| formula | space group | method | lightness (L*) | CIE 1976 a* coordinate | colour coordinate b* | metric chroma C*$_{ab}$ |
|---|---|---|---|---|---|---|
| AsGeSe$_{2}$Th$_{4}$ | P2/m | r2SCAN+rVV10 | 59 | 2 | -1 | 3 |
| PtSrZn$_{6}$ | P4/mmm | r²SCAN | 89 | 0.00 | 10 | 10 |
| La2Au3Al | Pmm2 | r²SCAN | 78 | 1 | 9 | 10 |
| MgZr4In | Cmmm | r²SCAN | 79 | -2 | 2 | 3 |